{"formula": "HgCd₃S₂Te₂", "sg": "P3m1", "case": "[0001] axis strained uniaxially by -1%", "xc": "Stillinger-Weber (force field)", "lowest optical phonon at the zone centre (negative if imaginary) [cm⁻¹]": 36.59}